Calculated properties

At the MACE-MPA-0 (machine-learned potential) level, PdRh3 (Pm-3m, cubic) shows a ΔH_mix from the Fm-3m end members Pd and Rh of 87.93 meV/atom.